{"formula": "CdAg₂GeTe₃Se", "sg": "Cm, #8", "case": "Cr replacing Ge (CrGe)", "xc": "DD-RSH-CAM", "(0/-) thermodynamic transition level above the valence band edge [eV]": 0.24, "(0/-) thermodynamic transition level below the conduction band edge [eV]": 0.54}
{"formula": "LaFe₂Al₃ intermetallic", "sg": "P6/mmm, #191", "xc": "r2SCAN meta-GGA", "zz component of the Al electric-field-gradient tensor in its principal axis system [×10²¹ V/m²]": -1.94, "EFG asymmetry parameter η at the Al site": 0.86, "size of the Al NMR quadrupolar coupling C_Q [MHz]": 6.86, "highest Al NQR frequency [MHz]": 1.86}
{"formula": "BiGeTe₃", "sg": "P3̄1m, #162", "case": "I replacing Te (ITe)", "xc": "HSE06 hybrid DFT", "(+/-) thermodynamic transition level above the valence band edge [eV]": 0.54, "(+/-) thermodynamic transition level below the conduction band edge [eV]": 0.20}
{"formula": "bismuth scandium sulfide (Bi₃ScS₆)", "sg": "P2₁/m, #11", "case": "electron transport", "xc": "r2SCAN+SOC", "remark": "The undoped crystal's own electrons and holes change the coefficient by 10 μV/K or more up to 10¹⁹ per cm³ at 900 K, and the second set's often at heavier doping and lower temperature too. Those values hang on the gap, and on giving electrons and holes the same relaxation time. r2SCAN usually makes a gap too narrow. HSE06 gives these bands a gap of 1.07 eV", "thermoelectric power (TEP) at room temperature with doping of 1e+21 per cubic centimetre [μV/K]": -13}
{"formula": "MnPtZn2", "sg": "Pmmn", "xc": "r2SCAN+SOC", "E_MCA [meV per magnetic atom]": 0.48}
{"formula": "Ti2Pt2GaSb", "sg": "I-42d", "case": "electrons", "xc": "HSE06+SOC", "thermoelectric power (TEP) at room temperature with doping of 1e+18 per cubic centimetre [μV/K]": -630, "thermoelectric power (TEP) at room temperature with doping of 1e+19 per cubic centimetre [μV/K]": -433, "thermoelectric power (TEP) at room temperature with doping of 1e+20 per cubic centimetre [μV/K]": -252, "thermoelectric power (TEP) at room temperature with doping of 1e+21 per cubic centimetre [μV/K]": -102}
{"formula": "europium rhodium carbide (EuRh₃C)", "sg": "Pm3̄m, #221", "xc": "r2SCAN meta-GGA", "average QTAIM charge of Eu [e]": 1.37, "average QTAIM charge of Rh [e]": -0.19, "average QTAIM charge of C [e]": -0.81}
{"formula": "Sr₂PdPtGa₄ intermetallic", "sg": "Amm2, #38", "xc": "r2SCAN meta-GGA", "zz component of the Pt electric-field-gradient tensor in its principal axis system [×10²¹ V/m²]": 19.1, "EFG asymmetry parameter η at the Pt site": 0.50}